Calculated properties

* monoclinic HfO2 in P21/c, In_Hf defect, charge +1, spin 1, about C1 symmetry, nucleus: O with 2 Hf at 2.07 to 2.10 Å, 1 O at 2.32 Å and 1 In at 2.50 Å, 2.98 Å from the atom with the most spin: DD-PBE0 on HSE06 geometries (remark: a lower, rearranged state exists) ¹⁷O Fermi contact term -23.0 MHz, anisotropic ¹⁷O hyperfine coupling constant b (A∥ = a + 2b) -46.8 MHz, eQV_zz/h at the ¹⁷O nucleus -11.1 MHz, spin density integrated over the atom's Voronoi cell 0.600 electrons
* atomic Cl adsorbed on Al-terminated θ-CuAl2(001) precovered with 5.5 Cl per nm², 1.46 nm² cell: rev-vdW-DF2 sum of net atomic Bader charges over the adsorbate -0.82 e, change in work function due to adsorption 0.02 eV, highest harmonic vibrational frequency of the adsorbate 234 cm^-1
* amorphous InGaZnO4 of low density (5.24 g/cm³), In atom (with a share of the trapped electrons; neighbours O at 2.07, 2.11 and 2.12 Å; nearest metal In at 2.77 Å; 1.46 Å from the defect) at an O vacancy (charge 0; the missing O was bonded to 3 In and 1 Zn; nearest metals In at 1.5 Å, In at 2.0 Å, Zn at 2.8 Å, In at 2.8 Å and In at 3.3 Å): HSE06 on r2SCAN geometries (remark: such values missed their lab check, which had only other elements; a learned potential made the glass) ¹¹⁵In C_Q 265 MHz, quadrupole asymmetry parameter η 0.30
* SrAg2Ge2 in I4/mmm, (110) top surface, current along [1-11], single crystal with fully diffuse surfaces: r2SCAN + a Boltzmann size-effect model (remark: not checked against measurements; its bulk resistivity comes from a calculation that missed its lab check) line resistivity at 295 K (5 nm CD, aspect ratio 1) 35.4 uOhm cm, line resistivity at 295 K (10 nm CD, aspect ratio 1) 23.0 uOhm cm, line resistivity at 295 K (20 nm CD, aspect ratio 1) 16.7 uOhm cm